Calculated properties

Calculations on AcNiIrO$_6$ in P312, trigonal with r2SCAN+U yield a mean Bader effective charge Q$_B$ of Ni of 1.48 e, a mean Bader effective charge Q$_B$ of Ac of 2.42 e, a mean Bader effective charge Q$_B$ of Ir of 2.29 e and a mean Bader effective charge Q$_B$ of O of -1.03 e.

Calculations on YNiIn$_4$ in Cmcm, orthorhombic with r2SCAN yield a mean Bader effective charge Q$_B$ of Y of 1.60 e, a mean Bader effective charge Q$_B$ of Ni of -0.73 e and a mean Bader effective charge Q$_B$ of In of -0.22 e.

With r2SCAN, we obtain for Rh3Ir2Pt4 in C2/m a mean Bader effective charge Q$_B$ of Rh of 0.19 e, a mean Bader effective charge Q$_B$ of Ir of 0.05 e and a mean Bader effective charge Q$_B$ of Pt of -0.17 e.

Calculations on Sr$_2$AuGa$_3$ in Pmm2, orthorhombic with r2SCAN yield a mean Bader effective charge Q$_B$ of Sr of 1.41 e, a mean Bader effective charge Q$_B$ of Au of -1.25 e and a mean Bader effective charge Q$_B$ of Ga of -0.52 e.